DFT results

We ran rev-vdW-DF2 on Ni(CO)4* on N(CH3)2-precovered Ni-terminated δ-Ni2Si(100) (cell axes ordered b < a < c, 2.9 N(CH3)2 per nm²) (slab cell with a surface area of 1.05 nm²) (remark: the layer rearranges into a higher form than its reference, and a lower one may exist; an adsorbed state may be short-lived; it may split as it lands) and found that its d_min(Ni_ads-Ni_surf) is 2.44 angstrom, its d_min(Ni–Si), adsorbate Ni to surface Si is 2.85 angstrom, its d_min(C–Ni), adsorbate C to surface Ni is 1.81 angstrom, its d_min(O–Ni), adsorbate O to surface Ni is 2.19 angstrom, its longest Ni-C bond length in the adsorbate is 2.01 angstrom and its longest C-O bond length in the adsorbate is 1.20 angstrom.